Q: What does PBEsol give for Co substituting for Mg in MgAl2O4 (space group Cmcm) (1 in 6)?
A: The net spin moment of the cell is 3 μB and the largest spin moment on one atom is 2.522 μB.

Task: estimate the HSE06 result for Si substituting for Al (site 1 of 5) in ScAl5N6 (space group P3m1) (1 in 20).
Answer: substitution energy 1.88 eV

Q: What does HSE12s give for the (110) face of tetragonal Nb-In compound Nb$_{3}$In (space group P4/mmm) (t$_{film}$ = 4.8 Å)?
A: The work function is 4.59 eV.

Task: estimate the r²SCAN result for Fe substituting for Ru in La5Ru3Al2 (space group I213) (1 in 12).
Answer: lattice constant a 9.953 Å, mean distance from the doped site to its 6 nearest neighbours 2.816 Å and change in volume per atom 0.079 %

Q: What does optB86b-vdW give for the (001) face of orthorhombic titanium tantalum silicide Ti$_{2}$TaSi$_{6}$ (space group C222) (t$_{film}$ = 13.1 Å) (remark: doubtful: it includes the strain energy of another functional's geometry)?
A: The surface energy is 2.25 J/m².

Task: estimate the r²SCAN+D4 result for the (11-20) surface of K2Hg2AsSb (space group P3m1) (9.3 Å film).
Answer: ionization potential 4.03 eV

Task: estimate the DD-RSH-CAM result for monoclinic scandium indium aluminum nitride Sc$_{3}$InAl$_{2}$N$_{6}$ (space group C2/m).
Answer: theoretical widest gap near the Fermi level 2.837 eV and theoretical gap between filled and empty levels 2.837 eV

Q: What does r²SCAN give for the (101) face of tetragonal hafnium antimonide HfSb$_{2}$ (space group I4/mcm) (t$_{film}$ = 11.3 Å)?
A: The density of states within about 0.2 eV of the Fermi level is 0.365 states/eV per atom.